Computed values

1. CsRb2TaSe4 in I-42m: optB88-vdW hole effective mass (harmonic mean over directions) 1.220 m_e
2. SiGeS2Se2 in Imma, #74: rev-vdW-DF2 (remark: doubtful) hole effective mass (harmonic mean over directions) 1.081 m_e
3. MgBeSn2As4 in I-4: PBEsol hole effective mass (harmonic mean over directions) 0.122 m_e, isotropic shear modulus μ (Hill approximation) 29.34 GPa, isotropic Young's modulus in the Voigt–Reuss–Hill (VRH) scheme 75.39 GPa, elastic constant C11 81.35 GPa, elastic constant C12 46.26 GPa
4. Na2CdGeTe2Se2 in C2, #5: PBEsol hole effective mass (harmonic mean over directions) 1.416 m_e, isotropic shear modulus μ (Hill approximation) 10.84 GPa, isotropic Young's modulus in the Voigt–Reuss–Hill (VRH) scheme 28.82 GPa, VRH Poisson's ratio 0.329, polycrystalline longitudinal sound velocity 2.965 km s⁻¹
5. Mg3SeO2 in Cmc21: PBEsol hole effective mass (harmonic mean over directions) 1.712 m_e, isotropic shear modulus μ (Hill approximation) 34.78 GPa, isotropic Young's modulus in the Voigt–Reuss–Hill (VRH) scheme 92.51 GPa, highest zone-center phonon frequency of the computed cell 543.5 cm-1, VRH Poisson's ratio 0.330, polycrystalline longitudinal sound velocity 6.396 km s⁻¹
6. YIrH6 in R-3m: WC hole effective mass (harmonic mean over directions) 0.290 m_e
7. BiPS2I2 in Pm, #6: r2SCAN (remark: doubtful) hole effective mass (harmonic mean over directions) 0.824 m_e
8. Rb3SeO4H in P-43m, #215: PBEsol hole effective mass (harmonic mean over directions) 0.931 m_e, isotropic shear modulus μ (Hill approximation) 12.56 GPa, isotropic Young's modulus in the Voigt–Reuss–Hill (VRH) scheme 31.92 GPa, elastic constant C11 37.50 GPa, elastic constant C12 16.06 GPa